First-principles data

formula & case & method & remark & result \\
\hline
C on O's site with added H near the interface of amorphous Al2O3 on amorphous InGaZn4O7 & 0.3 Å into the amorphous Al2O3 from interface 1 & r2SCAN & one site in one model; one charge is only metastable; the same calculation in HSE06 missed its lab check & trap energy E$_T$ − E$_V$ for the +1/0 transition, with respect to the a-InGaZn$_4$O$_7$ valence band 1.87 eV; trap energy E$_T$ − E$_V$ for the +1/-1 transition, with respect to the a-InGaZn$_4$O$_7$ valence band 1.45 eV \\
gas-phase protolysis Ru(CH3)Cp(CO)2 + CH3CH2OH → Ru(CH3CH2O)Cp(CO)2 + CH4 & - & transition-state theory with Eckart tunneling on ωB97M-V//ωB97X-D3(BJ) & this method missed its lab check on rates; another path may be far faster & log₁₀[k$_∞$(100 °C)/(cm³ molec⁻¹ s⁻¹)] -43.8; log₁₀[k$_∞$(200 °C)/(cm³ molec⁻¹ s⁻¹)] -37.7; log₁₀[k$_∞$(300 °C)/(cm³ molec⁻¹ s⁻¹)] -33.7; log₁₀[k$_∞$(400 °C)/(cm³ molec⁻¹ s⁻¹)] -30.9 \\